crystal; space group; method; remark; effective mass of electrons [m₀]
Zn2OSe; I-42d; DFT (r2SCAN); -; 0.13
AlCd2AgS4; I-42m; AK13; -; 0.33
GaB4As5; Cm; DFT-PBEsol; -; 0.29
Sn2Ge4SeTe5; P3m1; rev-vdW-DF2; -; 0.27
Zn3HgSeTe3; Pmm2; TASK; -; 0.12
In4Ge2TeS; I-4; HISS+SOC; -; 0.05
Zn3Pb3TeSe5; Cm; rVV10; -; 0.19
KSeO4; P-1; DFT-PBEsol; -; 1.35
AlGaPSb; R3m; DFT-PBEsol; -; 0.29
AuAsO4; I-4; HSEsol; -; 1.83
IrRbS2; P-3m1; DFT (r2SCAN); -; 0.45
CdCaBr2; R-3m; MS-PBEl; doubtful: it relaxed to a cell whose proportions differ from the given one's by over 8%; 0.44
ZnMgSe2; I-42d; PBEsol+D3; -; 0.15
ZnCdMg2S4; R3m; r2SCAN+D4; -; 0.30
GaLuSe2; R-3m; WC; -; 0.53
La8Se3S9; Pm; N12; -; 0.55
HfSrF6; R-3m; hybrid DFT (HSE06); -; 0.65
C5P4; R3c; rVV10; -; 1.90
H2GaCl5; P1; rVV10; -; 0.76
Sc2MgO4; Imma; hybrid DFT (HSE06); -; 0.94
Ba5Bi2O2; P4/mmm; DFT (r2SCAN); -; 0.22
Ba3BN3; P4/mmm; DFT (r2SCAN); -; 0.43
Bi2Li3Cs3; R-3m; SCAN+rVV10; -; 0.18
MgRb2C2O6; R-3m; vdW-DF3-opt2; -; 1.25
LaAuO3; Ama2; DFT (r2SCAN); doubtful; 2.59
Al6As5N; P31m; rMS-RPBEl; -; 0.16
Al3BN2P2; P-4m2; MS2; doubtful; 0.37
TlMgRbF4; I4mm; optB88-vdW; -; 0.65
MoMg3As4; Pmn2_1; optB86b-vdW; -; 0.96
Zn3Mg2S3Te2; R3m; DFT (r2SCAN); -; 0.20
Ba2AlNbO6; Fm-3m; hybrid DFT (HSE06); doubtful; 0.97
NaHClBr; Cm; DFT (r2SCAN); -; 0.41